r2SCAN ΔSCF on r2SCAN+rVV10 geometries predicts that a surface Ru atom (bonded to H, 6 Al and 4 Ru; level with the adsorbate-free surface's top heavy atom; one of 2 alike) beside reacted HI (split into I (on Ru) and H (on Ru)) on bare, unpassivated (110) RuAl (coverage 1.00 per nm²) (remark: its lab check passed, but had no case like this; other products may be lower) has a Ru 3d5/2 BE shift from the substrate signal of -0.05 eV, a Ru 3d5/2 core-level shift excluding final-state screening, relative to the same line of the substrate of 0.06 eV and a final-state relaxation term in BE(Ru 3d5/2) − BE(substrate Ru 3d5/2) of -0.11 eV.